Calculated properties

formula	space group	case	functional	remark	result
calcium fluoride	Fm-3m, #225	sodium-on-calcium substitution adjacent to an yttrium-on-calcium substitution, charge 0, atom: F with 1 Y at 2.23 Å, 2 Ca at 2.36 to 2.37 Å and 1 Na at 2.52 Å, 2.2 Å from the defect	PBEsol ΔSCF on r2SCAN geometries	such values missed their lab check, which had only other elements	F 1s BE shift vs. pristine crystal 0.19 eV
bare rutile TiO2(110)	-	F atom (in C5HF6O2; bonded to C; one of 6 alike) of reacted hexafluoroacetylacetone (enol) (split into C5HF6O2 (on Ti) and H (on O)), coverage 0.87 per nm²	HSE06 ΔSCF on r2SCAN+rVV10 geometries	not checked against measurements; other products may be lower	ΔEB(F 1s) vs. F bonded to C in gas-phase Hhfac, mean of 6 alike atoms -0.81 eV
germanium (100) surface in the 2×1 reconstruction with one hydrogen atom bonded to each dimer atom	-	F atom (bonded to Ge of the surface; F-surface Ge 1.80 Å) of reacted XeF2 (split into Xe (with no bond to the surface) and 2 × F (on Ge)), surface concentration Γ = 0.78 nm⁻²	r2SCAN ΔSCF on r2SCAN+rVV10 geometries	not checked against measurements; other products may be lower	F 1s core-electron binding energy shift (ΔCEBE) relative to F bound to Xe in an isolated XeF2 molecule -2.75 eV; initial-state term of ΔEB(F 1s) relative to F attached to Xe in XeF2 gas -0.86 eV; final-state term of ΔBE(F 1s) vs. gas-phase XeF2 (reference F bonded to Xe) -1.89 eV
fluorinated bixbyite In2O3(111) at a bridging F coverage of 3.4 nm⁻²	-	F atom (in F5Mo; bonded to Mo, and to In of the surface; F-Mo 2.08 Å, F-surface In 2.12 Å) of reacted MoF6 (split into F5MoO (with O from the slab, on In) and F (on In)), surface concentration Γ = 0.56 nm⁻²	PBEsol ΔSCF on r2SCAN+rVV10 geometries	not checked against measurements; other products may be lower	F 1s core-electron binding energy shift (ΔCEBE) relative to F bound to Mo in an isolated MoF6 molecule -2.80 eV